When O at the Σ3 (112)[1-10] symmetric tilt grain boundary (coherent twin) in bcc W (1.36 solute atoms per nm²) is calculated with DFT-r2SCAN (remark: this method missed its lab check), the lowest segregation energy E_seg,min with respect to the most stable solute site in bulk W (negative if bound) is -1.77 eV.